Simulation summary

Formula, Symmetry, Theory, Remark, Formation enthalpy [eV/atom]
InAg2Au3, P-6m2, LDA, doubtful: it includes the strain energy of another functional's geometry, 0.05
Ti3Bi, Pm-3n, r2SCAN+rVV10, -, -0.18
MoCoSi, P-62m, PBEsol, -, -0.49
SnAl2BaO6, P-3m1, SevenNet-0+D3(BJ) (machine-learned potential), -, -2.41
HfZr2In9, Fmmm, rev-vdW-DF2, doubtful: it includes the strain energy of another functional's geometry, -0.19
PtCuPSe2, Cmc21, PET-OMAD-S (machine-learned potential), -, -0.40
AlInSrTe4, P4/nbm, PET-MAD-S 1.6 (machine-learned potential), -, -0.99
BiPb2Zn2AsSb2, P1, PBEsol, -, 0.10